Within PBEsol on r²SCAN geometries, Pd migration by the vacancy mechanism in RhAl [Pm-3m] (on Rh's site, paired with a vacancy of Rh, rich limits set by the pure elements or spontaneous vacancies, ignoring other compounds) (remark: the same calculation in r2SCAN missed its lab check; an upper bound; diffusion in real samples may be far faster) is found to have an Ea for diffusion, equilibrium cv, Rh-rich of 5.29 eV and an Ea for diffusion, equilibrium cv, Al-rich of 3.36 eV. Vacancy-mediated In diffusion in TiSi [#62] (substituting for Si, with an Si vacancy partner, cell setting b < c < a, rich conditions bounded by the elemental phases or by spontaneous vacancy formation, other compounds neglected) was studied in PBEsol on r²SCAN geometries (remark: the same calculation in r2SCAN missed its lab check; diffusion in real samples may be far faster), where its Ea for diffusion, equilibrium cv, Ti-rich equals 4.25 eV and its Ea for diffusion, equilibrium cv, Si-rich equals 5.96 eV. Within PBEsol on r²SCAN geometries, Au migration by the vacancy mechanism in NbSi2 [P6222] (on Nb's site, paired with a vacancy of Nb, rich limits set by the pure elements or spontaneous vacancies, ignoring other compounds) (remark: the same calculation in r2SCAN missed its lab check; an upper bound; diffusion in real samples may be far faster) is found to have an Ea for diffusion, equilibrium cv, Nb-rich of 8.66 eV and an Ea for diffusion, equilibrium cv, Si-rich of 6.68 eV. Within r²SCAN, vacancy-mediated Be diffusion in Mo3Al [#223] (starting pair Be_Mo–V_Mo, lowest pair with Be at Al's site, elemental or spontaneous-vacancy rich limits, no competing compounds) (remark: this method missed its lab check; an upper bound; diffusion in real samples may be far faster) is found to have an Ea for diffusion, equilibrium cv, Mo-rich of 5.41 eV and an Ea for diffusion, equilibrium cv, Al-rich of 5.06 eV.